First-principles data

Q: What does PBEsol give for the (110) surface of AcOH (F-43m) (4.1 Å film)?
A: The ionization potential (IP) is 4.14 eV.

Q: What does HSE06 give for ordered Ga0.2Al0.8P0.2As0.8 (010) (Cm) (6.0 Å film)?
A: The ionization potential (IP) is 5.79 eV.

Q: What does HISS give for AgAlS2 (010) (Pna2_1) (7.9 Å film)?
A: The ionization potential (IP) is 7.19 eV.

Task: estimate the PBEsol result for ordered Ga0.5Al0.5Sb (110) (I-42d) (17.4 Å film).
Answer: ionization potential (IP) 4.65 eV